Calculated properties

rev-vdW-DF2 predicts that the reaction of adsorbed NH3 with adsorbed Cl to give adsorbed NH2 and adsorbed HCl on Ir(111) pre-covered with 7.8 Cl atoms per nm² (cell cross-section 1.03 nm^2) (remark: not checked against measurements; the layer rearranges into a higher form than its reference, and a lower one may exist; the search may have missed a lower arrangement of the layer) has a reaction energy (each species adsorbed separately) of 1.44 eV.